First-principles data

Task: estimate the r2SCAN result for NiAuSn2 (space group Pmmn).
Answer: average volume per atom 20.0 Å³/atom

Task: estimate the HSE06 result for the (110) surface of Sc3BiTe2 (space group I4/mmm) (11.7 Å film) (remark: doubtful: it includes the strain energy of another functional's geometry).
Answer: surface energy γ 0.30 J/m^2